Relaxed structures from a DFT study of Nb on Si's site at the perfect screw dislocation in Si (Fd-3m)

They can include metastable forms and reference structures, such as a clean host or a free molecule. Learned potentials proposed many of the starting structures, and made any amorphous part.

The defect in the dipole's cell (NbSi575, net moment 1 μB), relaxed in r2SCAN:
576
Lattice="20.3435 -18.8596 1.9249 19.8426 18.8596 -1.9245 0 0 15.3992" pbc="T T T"
Si 28.898 9.832 -0.969
Si 26.661 9.099 -0.756
Si 13.284 8.967 -0.68
Si 24.447 5.958 -0.575
Si 13.283 6.611 -0.62
Si 24.412 13.014 -0.583
Si 17.772 5.878 -0.461
Si 19.991 6.684 -0.458
Si 19.977 9.041 -0.498
Si 15.504 9.774 -0.549
Si 22.199 9.845 -0.547
Si 15.5 12.133 -0.514
Si 22.19 12.204 -0.491
Si 17.719 12.935 -0.445
Si 17.805 3.523 -0.32
Si 17.693 15.29 -0.313
Si 19.906 16.105 -0.294
Si 15.749 0.368 -0.02
Si 22.416 0.418 0.025
Si 39.046 0.385 0.008
Si 19.84 18.457 -0.047
Si 13.582 -0.447 0.055
Si 5.592 0.441 0.081
Si 28.751 0.622 0.217
Si 20.181 -2.742 0.279
Si 13.512 -2.805 0.364
Si 5.485 2.785 0.36
Si 34.523 3.481 0.377
Si 24.626 -3.495 0.452
Si 32.303 2.665 0.494
Si 11.325 -3.693 0.644
Si 7.719 3.506 0.613
Si 11.313 -6.01 0.715
Si 7.712 5.88 0.713
Si 26.796 -2.585 0.8
Si 30.043 6.713 0.822
Si 29.143 -9.039 0.932
Si 29.138 -6.675 0.86
Si 30.04 9.062 0.907
Si 9.06 -6.672 1.035
Si 9.926 9.012 0.986
Si 27.799 6.073 1.13
Si 9.927 6.648 1.059
Si 31.349 -5.894 1.201
Si 27.768 3.775 1.183
Si 12.16 9.762 1.201
Si 25.549 9.857 1.224
Si 31.332 -3.516 1.3
Si 25.546 12.221 1.292
Si 6.763 -2.661 1.376
Si 12.211 2.68 1.355
Si 25.648 2.771 1.383
Si 14.414 5.847 1.351
Si 16.637 6.647 1.438
Si 23.338 6.701 1.38
Si 16.627 9.004 1.391
Si 23.325 9.061 1.359
Si 18.848 9.807 1.427
Si 14.374 12.916 1.399
Si 4.543 -3.483 1.496
Si 33.565 -2.793 1.54
Si 14.433 3.489 1.495
Si 21.116 5.901 1.471
Si 18.837 12.163 1.474
Si 21.055 12.969 1.459
Si 10.291 -0.545 1.606
Nb 26.187 0.216 1.637
Si 18.936 2.736 1.635
Si 21.149 3.544 1.602
Si 21.024 15.323 1.602
Si 33.437 -0.449 1.817
Si 2.189 0.415 1.905
Si 12.412 0.357 1.887
Si 19.02 0.386 1.908
Si 35.672 0.361 1.913
Si 16.806 -0.425 1.959
Si 23.64 -0.358 1.99
Si 6.675 -0.337 2.028
Si 19.15 -16.123 2.176
Si 21.363 -15.309 2.201
Si 21.294 -3.544 2.239
Si 16.844 -2.776 2.195
Si 21.343 -12.955 2.334
Si 19.093 -6.7 2.348
Si 14.631 -3.578 2.294
Si 23.496 -2.71 2.315
Si 35.644 2.705 2.256
Si 4.358 3.57 2.287
Si 16.882 -12.216 2.369
Si 23.563 -12.156 2.414
Si 16.876 -9.858 2.423
Si 19.098 -9.057 2.386
Si 14.642 -5.931 2.422
Si 21.311 -5.897 2.368
Si 14.658 -13.017 2.453
Si 23.562 -9.8 2.451
Si 25.785 -6.647 2.542
Si 10.157 -2.768 2.511
Si 31.149 3.491 2.535
Si 12.429 -9.067 2.615
Si 25.783 -8.999 2.595
Si 12.428 -6.723 2.627
Si 28.031 -5.92 2.747
Si 28.066 -3.57 2.693
Si 28.609 0.588 2.707
Si 8.816 2.868 2.661
Si 31.153 5.858 2.675
Si 8.712 0.562 2.934
Si 28.897 9.837 2.888
Si 7.937 -5.861 3.029
Si 28.894 2.888 3.013
Si 32.502 -6.746 3.121
Si 11.062 5.848 3.053
Si 26.671 6.721 3.123
Si 26.665 9.078 3.127
Si 7.948 -3.493 3.152
Si 11.065 3.482 3.188
Si 13.286 6.636 3.236
Si 13.277 8.999 3.176
Si 30.242 -2.781 3.261
Si 24.466 5.882 3.28
Si 19.974 9.033 3.348
Si 15.503 9.783 3.301
Si 22.195 9.837 3.297
Si 15.493 12.14 3.335
Si 24.408 13.003 3.256
Si 24.506 3.502 3.353
Si 17.764 5.87 3.384
Si 19.985 6.675 3.384
Si 22.187 12.196 3.355
Si 17.712 12.943 3.406
Si 34.701 -3.587 3.452
Si 3.391 -2.716 3.479
Si 15.574 2.701 3.476
Si 22.28 2.745 3.534
Si 17.792 3.513 3.519
Si 17.685 15.299 3.54
Si 36.914 -2.783 3.551
Si 19.898 16.109 3.561
Si 3.237 -0.377 3.82
Si 20.151 -0.407 3.849
Si 36.857 -0.43 3.78
Si 15.62 0.359 3.83
Si 22.36 0.391 3.799
Si 32.382 0.355 3.839
Si 39.067 0.384 3.832
Si 19.821 18.458 3.826
Si 26.554 -0.734 3.867
Si 13.392 -0.454 3.933
Si 5.404 0.436 3.9
Si 22.49 -16.095 4.1
Si 18.022 -15.347 4.134
Si 17.957 -3.567 4.137
Si 20.167 -2.757 4.121
Si 30.217 -0.537 4.104
Si 13.496 -2.798 4.211
Si 5.472 2.793 4.213
Si 34.505 3.484 4.241
Si 18.001 -12.991 4.274
Si 24.685 -12.937 4.342
Si 20.222 -12.187 4.269
Si 20.215 -9.831 4.314
Si 15.759 -6.722 4.335
Si 22.43 -6.679 4.318
Si 17.977 -5.922 4.265
Si 24.64 -3.541 4.287
Si 13.54 -12.235 4.424
Si 15.76 -9.079 4.364
Si 22.438 -9.035 4.363
Si 24.655 -5.893 4.431
Si 32.277 2.685 4.375
Si 26.91 -12.16 4.518
Si 13.542 -9.881 4.494
Si 26.91 -9.807 4.538
Si 11.262 -3.519 4.458
Si 7.659 3.681 4.502
Si 11.27 -5.893 4.552
Si 26.926 -2.902 4.566
Si 7.671 5.999 4.582
Si 29.152 -6.717 4.741
Si 30.017 6.652 4.668
Si 29.144 -9.069 4.793
Si 30.019 9.017 4.751
Si 9.053 -6.66 4.896
Si 9.926 6.657 4.911
Si 9.934 9.012 4.85
Si 31.398 -6.026 5.038
Si 27.803 5.875 5
Si 31.416 -3.705 5.118
Si 27.811 3.493 5.08
Si 12.16 9.773 5.083
Si 25.533 9.876 5.069
Si 25.531 12.23 5.144
Si 6.772 -2.694 5.197
Si 12.219 2.653 5.233
Si 14.412 5.835 5.199
Si 23.332 6.686 5.208
Si 16.626 9.002 5.239
Si 23.321 9.052 5.198
Si 4.548 -3.5 5.334
Si 25.591 2.731 5.309
Si 14.44 3.472 5.348
Si 21.11 5.898 5.312
Si 16.636 6.642 5.287
Si 18.849 9.807 5.274
Si 18.839 12.165 5.319
Si 14.379 12.916 5.26
Si 21.06 12.973 5.304
Si 33.592 -2.81 5.387
Si 21.14 3.54 5.433
Si 21.033 15.33 5.447
Si 8.693 0.531 5.457
Si 18.924 2.734 5.473
Si 6.571 -0.371 5.734
Si 33.601 -0.448 5.661
Si 18.994 0.382 5.716
Si 25.637 0.385 5.692
Si 35.782 0.361 5.75
Si 16.797 -0.432 5.755
Si 23.419 -0.399 5.79
Si 2.187 0.414 5.804
Si 12.309 0.327 5.88
Si 19.157 -16.127 6.02
Si 21.37 -15.319 6.047
Si 16.828 -2.782 6.034
Si 14.617 -3.591 6.138
Si 21.288 -3.543 6.08
Si 23.506 -2.739 6.145
Si 35.663 2.702 6.096
Si 4.355 3.569 6.144
Si 21.348 -12.964 6.183
Si 16.877 -12.215 6.222
Si 19.096 -9.056 6.239
Si 19.089 -6.7 6.201
Si 21.309 -5.898 6.218
Si 14.654 -13.016 6.315
Si 23.568 -12.166 6.266
Si 16.874 -9.857 6.276
Si 23.56 -9.813 6.303
Si 14.633 -5.946 6.262
Si 12.407 -9.086 6.437
Si 25.789 -9.042 6.445
Si 12.409 -6.729 6.429
Si 25.783 -6.687 6.396
Si 8.826 2.753 6.369
Si 31.115 3.487 6.417
Si 10.167 -2.878 6.505
Si 31.132 5.856 6.537
Si 28.023 -5.963 6.626
Si 28.05 -3.625 6.561
Si 30.315 -0.587 6.649
Si 28.891 9.818 6.73
Si 10.274 -0.574 6.784
Si 7.918 -5.857 6.887
Si 11.045 5.845 6.904
Si 26.654 6.723 6.924
Si 26.657 9.074 6.945
Si 32.502 -6.731 7.024
Si 7.917 -3.493 7.03
Si 30.272 -2.895 6.967
Si 28.907 2.756 7.038
Si 11.035 3.477 7.015
Si 13.284 8.967 7.025
Si 24.444 5.91 7.127
Si 13.283 6.61 7.083
Si 22.199 9.839 7.14
Si 24.41 13.014 7.114
Si 24.458 3.549 7.229
Si 17.77 5.876 7.233
Si 19.991 6.68 7.232
Si 19.977 9.038 7.197
Si 15.504 9.774 7.152
Si 15.498 12.133 7.188
Si 22.189 12.201 7.203
Si 34.703 -3.589 7.313
Si 3.409 -2.717 7.321
Si 15.591 2.708 7.333
Si 17.717 12.936 7.256
Si 36.911 -2.781 7.414
Si 22.242 2.759 7.384
Si 17.803 3.521 7.37
Si 17.691 15.291 7.39
Si 19.903 16.107 7.406
Si 32.36 0.318 7.551
Si 19.836 18.459 7.647
Si 3.365 -0.375 7.677
Si 13.58 -0.449 7.749
Si 20.063 -0.408 7.692
Si 26.66 -0.403 7.696
Si 36.843 -0.43 7.666
Si 15.747 0.366 7.67
Si 22.258 0.408 7.651
Si 39.04 0.386 7.699
Si 5.593 0.441 7.782
Si 22.484 -16.093 7.961
Si 18.032 -15.341 7.978
Si 17.942 -3.567 7.981
Si 20.152 -2.758 7.963
Si 28.762 0.539 7.97
Si 18.008 -12.987 8.12
Si 20.227 -12.183 8.115
Si 17.964 -5.923 8.114
Si 24.64 -3.52 8.131
Si 13.508 -2.808 8.063
Si 5.486 2.784 8.062
Si 34.516 3.47 8.077
Si 24.687 -12.937 8.203
Si 20.219 -9.828 8.162
Si 15.75 -9.081 8.215
Si 22.441 -9.028 8.211
Si 15.745 -6.724 8.186
Si 22.434 -6.672 8.166
Si 32.295 2.648 8.192
Si 13.522 -12.228 8.278
Si 13.522 -9.863 8.342
Si 24.657 -5.878 8.271
Si 11.322 -3.698 8.343
Si 26.86 -2.715 8.308
Si 7.72 3.504 8.316
Si 26.904 -12.141 8.42
Si 26.909 -9.794 8.421
Si 11.309 -6.017 8.415
Si 7.713 5.878 8.418
Si 30.014 6.677 8.527
Si 29.156 -6.717 8.605
Si 30.022 9.036 8.608
Si 29.15 -9.07 8.659
Si 9.056 -6.683 8.735
Si 9.926 9.011 8.713
Si 27.762 6.011 8.839
Si 9.928 6.647 8.774
Si 31.361 -5.909 8.908
Si 27.747 3.691 8.902
Si 12.161 9.762 8.91
Si 25.547 9.856 8.916
Si 31.357 -3.531 9.01
Si 23.321 9.066 9.048
Si 25.545 12.22 8.987
Si 6.762 -2.662 9.075
Si 12.215 2.678 9.057
Si 14.417 5.846 9.052
Si 16.641 6.645 9.138
Si 23.327 6.707 9.063
Si 16.629 9.002 9.091
Si 18.85 9.805 9.125
Si 14.375 12.915 9.105
Si 4.542 -3.483 9.195
Si 33.582 -2.801 9.244
Si 25.563 2.798 9.171
Si 14.437 3.487 9.197
Si 21.108 5.905 9.167
Si 18.837 12.162 9.172
Si 21.054 12.969 9.153
Si 10.296 -0.545 9.307
Si 18.921 2.737 9.332
Si 21.132 3.549 9.297
Si 21.023 15.324 9.299
Si 33.454 -0.455 9.501
Si 25.472 0.441 9.474
Si 23.32 -0.388 9.622
Si 2.187 0.418 9.602
Si 12.42 0.355 9.589
Si 18.982 0.387 9.611
Si 35.682 0.361 9.602
Si 16.781 -0.429 9.661
Si 6.676 -0.338 9.728
Si 19.15 -16.122 9.874
Si 21.363 -15.307 9.9
Si 21.272 -3.543 9.924
Si 16.837 -2.782 9.895
Si 21.344 -12.952 10.034
Si 19.087 -6.702 10.047
Si 14.624 -3.586 9.994
Si 23.48 -2.727 9.979
Si 35.649 2.706 9.953
Si 4.359 3.574 9.987
Si 16.878 -12.22 10.069
Si 23.564 -12.152 10.115
Si 16.873 -9.862 10.123
Si 19.095 -9.058 10.086
Si 14.634 -5.94 10.122
Si 21.305 -5.897 10.064
Si 14.653 -13.025 10.153
Si 23.564 -9.794 10.153
Si 25.788 -6.635 10.243
Si 10.159 -2.769 10.211
Si 31.151 3.489 10.234
Si 12.415 -9.085 10.315
Si 25.784 -8.99 10.298
Si 12.418 -6.737 10.327
Si 28.034 -3.501 10.349
Si 28.023 -5.869 10.445
Si 8.818 2.865 10.362
Si 31.152 5.855 10.376
Si 28.798 0.569 10.479
Si 8.713 0.56 10.634
Si 28.896 9.84 10.586
Si 7.936 -5.862 10.727
Si 28.901 2.878 10.743
Si 32.502 -6.745 10.835
Si 7.949 -3.493 10.85
Si 11.066 5.842 10.758
Si 26.661 6.736 10.82
Si 26.663 9.09 10.821
Si 30.241 -2.767 10.949
Si 11.069 3.477 10.891
Si 13.289 6.634 10.938
Si 13.28 8.998 10.88
Si 24.439 5.951 10.988
Si 19.974 9.034 11.048
Si 15.507 9.782 11.003
Si 22.193 9.843 10.99
Si 15.495 12.139 11.039
Si 24.408 13.006 10.952
Si 24.449 3.599 11.087
Si 17.765 5.87 11.086
Si 19.985 6.676 11.088
Si 22.186 12.2 11.05
Si 17.714 12.942 11.107
Si 34.698 -3.589 11.166
Si 3.39 -2.715 11.177
Si 15.577 2.7 11.18
Si 22.247 2.775 11.246
Si 17.795 3.513 11.227
Si 17.686 15.299 11.243
Si 36.912 -2.783 11.258
Si 26.749 -0.348 11.298
Si 19.899 16.108 11.261
Si 3.234 -0.375 11.517
Si 36.863 -0.429 11.477
Si 15.627 0.36 11.546
Si 22.285 0.425 11.533
Si 32.484 0.362 11.55
Si 39.072 0.385 11.53
Si 19.82 18.458 11.527
Si 13.398 -0.455 11.641
Si 20.101 -0.399 11.564
Si 5.403 0.437 11.598
Si 22.491 -16.093 11.799
Si 18.025 -15.344 11.832
Si 17.958 -3.565 11.837
Si 20.169 -2.751 11.823
Si 30.362 -0.536 11.835
Si 13.499 -2.798 11.914
Si 5.472 2.794 11.911
Si 34.518 3.494 11.938
Si 18.005 -12.987 11.972
Si 24.687 -12.932 12.042
Si 20.226 -12.179 11.968
Si 20.22 -9.822 12.013
Si 15.758 -6.722 12.035
Si 22.438 -6.658 12.015
Si 17.977 -5.92 11.965
Si 24.627 -3.485 11.966
Si 13.539 -12.236 12.123
Si 15.759 -9.079 12.063
Si 22.443 -9.017 12.061
Si 24.66 -5.849 12.12
Si 26.833 -2.64 12.106
Si 32.296 2.69 12.07
Si 26.911 -12.151 12.218
Si 13.54 -9.882 12.194
Si 26.91 -9.795 12.239
Si 11.265 -3.519 12.159
Si 7.659 3.682 12.199
Si 11.27 -5.893 12.251
Si 7.672 6.001 12.279
Si 30.026 6.67 12.365
Si 29.131 -9.024 12.5
Si 29.128 -6.651 12.451
Si 9.93 9.023 12.539
Si 30.025 9.032 12.45
Si 9.054 -6.658 12.594
Si 9.925 6.664 12.605
Si 31.388 -6.009 12.745
Si 27.805 5.923 12.696
Si 31.375 -3.688 12.832
Si 27.811 3.556 12.77
Si 12.157 9.78 12.78
Si 25.533 9.889 12.767
Si 25.532 12.239 12.842
Si 6.773 -2.692 12.894
Si 12.223 2.649 12.934
Si 14.416 5.833 12.9
Si 23.318 6.729 12.921
Si 16.63 9.001 12.94
Si 23.314 9.082 12.901
Si 4.549 -3.498 13.031
Si 25.578 2.848 13.013
Si 21.108 5.908 13.023
Si 16.639 6.642 12.99
Si 18.852 9.806 12.975
Si 18.842 12.164 13.019
Si 14.376 12.918 12.961
Si 21.063 12.971 13.005
Si 33.572 -2.807 13.095
Si 14.443 3.471 13.051
Si 21.036 15.329 13.146
Si 8.692 0.531 13.155
Si 25.625 0.5 13.151
Si 18.928 2.738 13.186
Si 21.14 3.551 13.162
Si 6.57 -0.37 13.432
Si 33.652 -0.447 13.384
Si 16.815 -0.426 13.477
Si 23.448 -0.365 13.468
Si 2.187 0.415 13.503
Si 19.016 0.389 13.462
Si 35.819 0.365 13.461
Si 12.31 0.326 13.583
Si 19.16 -16.124 13.719
Si 21.373 -15.313 13.746
Si 16.839 -2.777 13.74
Si 14.626 -3.585 13.84
Si 21.299 -3.524 13.786
Si 23.517 -2.705 13.843
Si 35.67 2.707 13.796
Si 4.355 3.571 13.842
Si 21.352 -12.957 13.882
Si 16.884 -12.207 13.921
Si 19.102 -9.046 13.938
Si 19.099 -6.689 13.901
Si 21.32 -5.882 13.918
Si 14.663 -13.007 14.013
Si 23.572 -12.154 13.964
Si 16.881 -9.849 13.975
Si 23.566 -9.796 14.001
Si 14.639 -5.939 13.963
Si 12.413 -9.077 14.136
Si 25.793 -9.012 14.14
Si 12.415 -6.721 14.128
Si 25.785 -6.647 14.085
Si 8.825 2.753 14.066
Si 31.134 3.504 14.107
Si 27.922 -3.38 14.246
Si 10.168 -2.877 14.204
Si 31.145 5.874 14.232
Si 27.983 -5.801 14.303
Si 30.358 -0.546 14.364
Si 10.273 -0.573 14.484
Si 7.92 -5.853 14.586
Si 11.046 5.844 14.595
Si 26.661 6.758 14.625
Si 32.496 -6.723 14.724
Si 7.919 -3.489 14.729
Si 30.215 -2.847 14.674
Si 28.914 2.836 14.713
Si 11.034 3.476 14.71
Si 26.89 -0.541 14.84
Si 24.47 3.615 14.947
Si 34.694 -3.587 15.014
Si 3.411 -2.718 15.02
Si 15.593 2.709 15.037
Si 36.906 -2.781 15.115
Si 22.278 2.763 15.097
Si 32.396 0.342 15.255
Si 3.365 -0.375 15.377
Si 20.173 -0.389 15.418
Si 36.852 -0.431 15.382
Si 22.484 -16.092 15.66
Si 18.038 -15.336 15.678
Si 17.964 -3.552 15.685
Si 18.012 -12.982 15.819
Si 20.231 -12.178 15.814
Si 17.977 -5.91 15.815
Si 24.689 -12.933 15.9
Si 20.224 -9.822 15.861
Si 15.759 -9.071 15.914
Si 22.446 -9.018 15.91
Si 15.756 -6.713 15.886
Si 22.442 -6.66 15.868
Si 13.533 -12.214 15.975
Si 13.531 -9.85 16.041
Si 24.665 -5.857 15.97
Si 26.905 -12.134 16.114
Si 26.908 -9.784 16.111
